Q: What does r2SCAN give for L21 Rh$_2$CuSn?
A: The mass density is 11.06 g cm⁻³, the formation energy ΔE$_{cp}$ relative to the most competing phases is -88 meV/atom, the E$_{coh}$ is 4.88 eV/atom and the electronic DOS g(E$_F$) is 0.39 per eV per atom.

Q: What does r²SCAN+rVV10 give for CaBi3 (space group Pm-3m)?
A: The mass density is 9.18 g cm⁻³, the formation energy ΔE$_{cp}$ relative to the most competing phases is 56 meV/atom, the E$_{coh}$ is 2.89 eV/atom and the electronic DOS g(E$_F$) is 0.40 per eV per atom.

Task: estimate the r²SCAN+rVV10 result for orthorhombic perovskite SrHfO$_3$ (space group Pnma).
Answer: mass density 7.71 g cm⁻³, formation energy ΔE$_{cp}$ relative to the most competing phases -51 meV/atom and E$_{coh}$ 7.16 eV/atom
In the lab, it shows a density of 7.6 g/cm³ (orthorhombic perovskite).

Q: What does r2SCAN give for V$_2$ZnC MAX phase?
A: The mass density is 6.28 g cm⁻³, the formation energy ΔE$_{cp}$ relative to the most competing phases is 3 meV/atom and the electronic DOS g(E$_F$) is 0.42 per eV per atom.

Task: estimate the r2SCAN result for AlGeO$_3$ (space group P-31m).
Answer: mass density 4.20 g cm⁻³, formation energy ΔE$_{cp}$ relative to the most competing phases 18 meV/atom and E$_{coh}$ 5.64 eV/atom

Task: estimate the r2SCAN result for monoclinic Pt$_3$Si.
Answer: mass density 17.10 g cm⁻³, formation energy ΔE$_{cp}$ relative to the most competing phases 72 meV/atom, E$_{coh}$ 5.96 eV/atom and electronic DOS g(E$_F$) 0.16 per eV per atom
Experimentally, it has a density of 17.56 g/cm³ (α, low-temperature, GePt3 type).

Task: estimate the r2SCAN result for In$_5$As$_3$S$_3$ (space group Cm).
Answer: mass density 4.81 g cm⁻³, formation energy ΔE$_{cp}$ relative to the most competing phases 29 meV/atom and E$_{coh}$ 3.20 eV/atom

Task: estimate the r²SCAN+rVV10 result for In2SnTe (space group I-42d).
Answer: mass density 5.51 g cm⁻³, formation energy ΔE$_{cp}$ relative to the most competing phases 21 meV/atom and E$_{coh}$ 3.02 eV/atom